Ge<sub>3</sub>Si<sub>11</sub> (Imm2), uniaxial [100] strain of -1.5% by SevenNet-0 (machine-learned potential) => elastic strain energy 1.676 meV atom⁻¹, tension-positive uniaxial stress -1.704 GPa
Cs<sub>2</sub>TeSe<sub>2</sub> (Cmc2<sub>1</sub>) by PW91 => orientationally averaged effective hole mass (harmonic average) 1.594 mₑ
Si<sub>8</sub>C<sub>7</sub>Ge (P3m1) by SCAN => mean density of states in a window of roughly ±0.4 eV centred on E<sub>F</sub> 0.099 states/eV per atom
Ba2SrTi3O9 (Cmmm) by HSEsol => calculated bandgap 3.14 eV
B2 LiMg (Pm-3m) by LDA => stiffness matrix element C44 31.15 GPa, Poisson's ratio ν<sub>H</sub> in the Hill approximation 0.235, v<sub>L</sub> (polycrystal) 6.227 km s⁻¹, shear sound speed (polycrystalline) 3.663 km s⁻¹, Debye temperature (elastic) 454.0 K
dirubidium sulfide (Pnma) by HSE06@PBE => calculated E<sub>g</sub>^dir 3.116 eV
MgCd<sub>2</sub>Te<sub>3</sub> (P3m1), +2% (0001) biaxial strain by PBEsol => out-of-plane strain ε<sub>⊥</sub> for the (0001) orientation -1.678 %
WMoO<sub>6</sub> (Imma), pressure: 4 GPa by r2SCAN => V/N 13.7 Å^3/atom
beta-trisilicon tetranitride, +2.4% (0001) biaxial strain by PBEsol => out-of-plane strain ε<sub>⊥</sub> for the (0001) orientation -0.882 %
PrFe<sub>4</sub>Co<sub>2</sub>P<sub>6</sub> (Cmcm) by PBE => unit-cell parameter a 7.173 Å, b 18.49 Å, cell parameter along the c axis 5.010 Å
TaNbSe<sub>8</sub> (P422) by PET-OMat-S (machine-learned potential) => K<sub>0</sub> 51 GPa
MnFeSb2O6 (Cm) by LAK => mean density of states in a window of roughly ±0.2 eV centred on E<sub>F</sub> 0.244 states/eV per atom, spin polarization near E<sub>F</sub> -47.02 %, maximum local spin moment 4.064 μ_B